First-principles data

Formula & Symmetry & Case & Theory & Result \\
\hline
trigonal Sc$_5$BiSe$_6$Te$_3$ & P3m1 & - & HSE06+D3 & volume per atom 27.5 Å³/atom \\
rhombohedral Ge$_6$SnSe$_8$ & R$\bar{3}$ & shear strain of +3.6% between the [1$\bar{1}$00] and [0001] directions & r2SCAN+rVV10 & ΔE vs. the undeformed cell 0.637 meV atom⁻¹; shearing stress 0.221 GPa \\
orthorhombic SnSi$_6$C$_7$ & Imm2 & - & HSE & lattice parameter a 3.134 angstrom; unit-cell edge length b 22.03 angstrom; length of lattice vector c 4.437 angstrom; mass density 4.024 g/cc; mean NN distance 1.895 angstrom \\
4H-GeC & P63mc & -4.5% uniaxial strain along [0001], other dimensions held & HSE & CBM effective mass 0.32 m₀ \\
monoclinic Sn$_2$ZrS$_4$Se$_2$ & C2/m & (001)-plane biaxial strain: +1.5% & PET-MAD-S 1.6+D3(BJ) (machine-learned potential) & ΔE vs. the undeformed cell 4.498 meV atom⁻¹; average in-plane normal stress (+ tensile, − compressive) 1.971 GPa \\
cubic CoMo$_7$ & Im$\bar{3}$m & - & PET-OMat-S (machine-learned potential) & E$_f$ 0.10 eV/atom \\
monoclinic Sn$_3$AgAu$_3$ & Cm & (100) plane strained biaxially by +1%, remaining dimensions unchanged & r²SCAN & mean NN distance 2.798 angstrom; shortest Sn–neighbor distance in the first coordination shell 2.734 angstrom; longest Sn bond length in the first coordination shell 3.270 angstrom \\
Ir5Ni3 & I-4m2 & -2.4% biaxial strain in the (001) plane, other dimensions held & TM & electronic density of states near the Fermi level (within about 0.2 eV) 1.461 states/eV per atom \\